compound	case	theory	remark	result
α-calcium difluoride	La-La pair (La_Ca–La_Ca), in its lowest form at each charge	HSE06 hybrid DFT	the spin is unsure; the supercell may bias an open shell's anisotropy; not checked against measurements	slope of the formation energy with tensile biaxial strain in the (001) plane (charge 0, minimum over orientations) -220 meV/%; slope of the formation energy with tensile biaxial strain in the (001) plane (charge 0, maximum over orientations) -100 meV/%; slope of the formation energy with tensile strain under uniaxial stress along [110] (charge 0, minimum over orientations) -58 meV/%; slope of the formation energy with tensile strain under uniaxial stress along [110] (charge 0, maximum over orientations) 7 meV/%
rutile tin(IV) oxide	N-Ta pair (N_O–Ta_Sn), in its lowest form at each charge	DD-r2SCAN	the pair may not be bound; the supercell may bias an open shell's anisotropy; not checked against measurements	slope of the formation energy with tensile biaxial strain in the (001) plane (charge +1, Fermi level at the valence band top) -50 meV/%; slope of the formation energy with tensile strain under uniaxial stress along [100] (charge +1, Fermi level at the valence band top) -10 meV/%